DFT (r2SCAN) gives MnAlSi (Pnma) a cell volume per atom of 11.8 Å3/atom.
DFT (r2SCAN) gives HfZrInC (P3̄m1) an occupied In 5p band center relative to the Fermi level of -2.35 eV, a 2p-projected electron count per C site in the occupied bands of 3.3 and an occupied C 2p band center relative to the Fermi level of -3.40 eV.
hybrid DFT (HSE06) predicts that Mn3RhS6 (R-3) has a calculated band gap of 0.00 eV.
DFT (r2SCAN) predicts that KMo₂SbO₈ (P1̄) has a calculated band gap of 2.62 eV.